Calculated properties

compound & space group & theory & calculated smallest direct gap [eV] \\
\hline
francium zinc hydride Fr2ZnH4 & I4/mmm & r²SCAN+SOC & 1.928 \\